DFT results

- SnGe3 (P3m1): r2SCAN+D3(BJ) density of states within about 0.2 eV of the Fermi level 0.046 states/eV per atom
- Ta2Co (I4/mcm), -1% biaxial strain in the (110) plane: r2SCAN+SOC (remark: doubtful: the average over energy may be far from the value at the Fermi level itself, and can even change the other way) density of states within about 0.2 eV of the Fermi level 0.811 states/eV per atom
- BaPdCuAl (R3m, no. 160): DFT (LDA) density of states within about 0.2 eV of the Fermi level 0.595 states/eV per atom, mean Fermi velocity 4.988 10⁵ m/s
- AgTaNbMo3 (Cmm2, no. 35): DFT-r2SCAN density of states within about 0.2 eV of the Fermi level 0.736 states/eV per atom, Drude plasma energy (mean over directions) 5.828 eV, resistivity times mean free path, ρλ (mean over directions) 8.406 10⁻¹⁶ Ω m²
- 3R-niobium disulfide: rVV10 density of states within about 0.2 eV of the Fermi level 0.995 states/eV per atom, mean Fermi velocity 2.059 10⁵ m/s
- Cu3Ag (I4/mmm, no. 139), in the unit cell of Cu3In: r2SCAN+rVV10 density of states within about 0.2 eV of the Fermi level 0.290 states/eV per atom, mean Fermi velocity 11.30 10⁵ m/s
- In2Al2N3Sb (Cm, no. 8): LAK density of states within about 0.2 eV of the Fermi level 0.166 states/eV per atom
- RhCu (P4/nmm, no. 129): MN12-SX (remark: doubtful: the k-mesh, or the interpolation on it, may be too coarse) density of states within about 0.2 eV of the Fermi level 0.376 states/eV per atom, mean Fermi velocity 6.620 10⁵ m/s